{"formula": "Ni3RhAs8", "sg": "P2/m", "xc": "r²SCAN", "NN Ni–As separation [angstrom]": 2.35, "NN Rh–As separation [angstrom]": 2.43}
{"formula": "Zr2Ir2BiSb", "sg": "Pm", "xc": "r²SCAN", "electron effective mass [m_0]": 0.25}
{"formula": "Sc3GaC", "sg": "Pm-3m", "xc": "r²SCAN", "450 nm reflectance [%]": 57, "550 nm reflectance [%]": 47, "633 nm reflectance [%]": 44, "650 nm reflectance [%]": 43}
{"formula": "Sr11InP9", "sg": "Iba2", "xc": "r2SCAN+rVV10", "In 5s electron count per atom (filled states)": 1.1, "centre of gravity of the occupied In 5s states with respect to the top of the valence band [eV]": -6.20, "In 5p electron count per atom (filled states)": 2.0, "P 3p electron count per atom (filled states)": 4.7, "centre of gravity of the occupied P 3p states with respect to the top of the valence band [eV]": -1.50}
{"formula": "Ba8AgAu2", "sg": "C2/m", "xc": "r²SCAN", "net spin magnetisation including spin-orbit coupling [μB per formula unit]": 0.31}
{"formula": "Cs2NaTlBi2", "sg": "Ibam", "xc": "HSE06", "calculated bandgap energy [eV]": 0.45}
{"formula": "ScZrAs2", "sg": "I41/amd", "xc": "r²SCAN", "electronic DOS at the Fermi energy [per eV per atom]": 0.40}
{"formula": "CsEuI2Cl", "sg": "P4/mbm", "xc": "r2SCAN+rVV10", "NN Eu–Cl separation [angstrom]": 2.77, "NN Eu–I separation [angstrom]": 3.18, "NN Cs–I separation [angstrom]": 4.07}